Calculated properties

crystal; system; functional; remark; result
amorphous gallium zinc oxide with an atomic Ga:Zn ratio of 1:2; "O atom (bonded to 1 Ga and 2 Zn; to 2 Ga and 1 Zn without the defect; 3.60 Å from the defect) at interstitial H (charge -1; as a hydroxyl; nearest metals Ga at 2.3 Å, Ga at 2.5 Å, Ga at 2.5 Å, Zn at 3.0 Å and Zn at 3.5 Å)"; HSE06 on r2SCAN geometries; "such values missed their lab check; a learned potential made the glass; metals trap two of the electrons, and in HSE06 such forms are almost never as stable as charge +1"; C_Q (e²qQ/h) of ¹⁷O 3.60 MHz
amorphous indium gallium oxide with an atomic In:Ga ratio of 1:2; "O atom (neighbours Ga at 1.84 Å (which has 4 O), Ga at 1.89 Å (5 O), Ga at 1.95 Å (4 O); 3.61 Å from the defect) at an O vacancy with one H 3.6 Å away (charge -1; as H on metal; the missing O was bonded to 1 In and 2 Ga; the metals nearest to the vacant site are In at 1.5 Å, Ga at 1.7 Å, In at 2.5 Å, Ga at 3.0 Å and Ga at 3.3 Å)"; r2SCAN ΔSCF; "not checked against measurements; a learned potential made the glass; metals trap two of the electrons, and in HSE06 such forms are almost never as stable as charge +1; without the cell's charged background, about 0.2 eV higher per unit of positive charge"; O 1s core-level binding energy shift relative to the O average in the defect-free film -0.17 eV